Computed values

Within HSE06 on r2SCAN geometries, an In atom (neighbours O at 2.05, 2.09, 2.15 and 2.40 Å; nearest metal Ga at 2.89 Å; 1.83 Å from the defect) at an O vacancy (charge +1; the missing O was bonded to 1 In and 2 Ga; nearest metals Ga at 1.7 Å, In at 1.8 Å, Ga at 2.5 Å, Zn at 3.4 Å and In at 3.4 Å) in amorphous InGaZnO4 with a low mass density of 5.53 g cm⁻³ (remark: not checked against measurements; a learned potential made the glass; this method's Ga and In couplings were 30 to 70% too small in two measured radicals; the isotropic part lacks core polarization; this form is never the stable one in HSE06) is found to have an a_iso(¹¹⁵In) of 1322 MHz, a smallest-magnitude principal value of the ¹¹⁵In hyperfine tensor of 1254 MHz, an intermediate-magnitude principal value of the ¹¹⁵In hyperfine tensor of 1261 MHz and a ¹¹⁵In hyperfine coupling tensor principal component (largest in magnitude) of 1452 MHz.